First-principles data

We ran r2SCAN+rVV10 on tetragonal (P42/nmc) Hf0.75Zr0.25O2 with uncompensated vacancies on 3.12% of the O sites (stress-free, one quasi-random Hf24Zr8O62 cell) and found that its effective coordination number (ECN) of Hf is 6.6, its mean bond length of hafnium atoms is 2.137 angstrom, its effective coordination number (ECN) of Zr is 6.2, its mean bond length of zirconium atoms is 2.160 angstrom, its effective coordination number (ECN) of O is 3.3 and its mean bond length of oxygen atoms is 2.142 angstrom.